{"compound": "B2NP", "space_group": "Amm2, No. 38", "system": "at a pressure of 1 GPa", "method": "GFN1-xTB (tight binding)", "remark": "doubtful", "hole eff. mass (directional harmonic avg.) [m₀]": 0.549}